Computed values

Crystal; Space group; Functional; Result
BaSr; Cmmm; DFT-r2SCAN; "elastic modulus c44 3.7 GPa; elastic modulus c55 9.8 GPa; elastic modulus c66 11.3 GPa"
La4Co3O9; Pnma; r2SCAN+U; "mh* along a 1.4 m_0; effective hole mass along the crystallographic c axis 5.3 m_0"
CsRbSiOSeS; C2/m; r2SCAN+rVV10; "size of the O NMR quadrupolar coupling CQ 4.07 MHz; position of the highest-frequency peak in the oxygen NQR spectrum 1.11 MHz; principal component of the electric field gradient at the selenium site 25.8 ×10²¹ V/m²; EFG asymmetry (Se) 0.28; principal component of the electric field gradient at the sulfur site 10.8 ×10²¹ V/m²; EFG asymmetry (S) 0.16"
Mn2CoIr; I-4m2; DFT-r2SCAN; "closest Mn–Co contact distance 2.62 Å; closest Mn–Ir contact distance 2.62 Å; Mn–Mn nearest-neighbor distance 2.62 Å"
KBa2Nb3O10; P4/mmm; r2SCAN shifted to the HSE06 gap; "refractive index in the long-wavelength limit 2.05; high-frequency dielectric constant ε∞ 4.22; n(589 nm) 2.11; double refraction at long wavelengths 0.022; birefringence at a wavelength of 589 nm 0.011; Abbe's number 24"
ScAlGe2; I4/mmm; DFT-r2SCAN; "ε2 at 0.5 eV excluding the intraband (Drude) term 97; ε2 at 0.75 eV excluding the intraband (Drude) term 55; ε2 at 1 eV excluding the intraband (Drude) term 39; ε2 at 1.25 eV excluding the intraband (Drude) term 37; ε2 at 1.5 eV excluding the intraband (Drude) term 34; ε2 at 2 eV excluding the intraband (Drude) term 32"
La3Pd2Ge4; C2/m; DFT-r2SCAN; absorptive part ε2 of the interband dielectric function averaged from 800 to 2500 nm 28
Ca7Mg6Si14; P6/mmm; DFT-r2SCAN; "mean Bader effective charge QB of Ca 1.38 e; mean Bader effective charge QB of Mg 1.52 e; mean Bader effective charge QB of Si -1.34 e"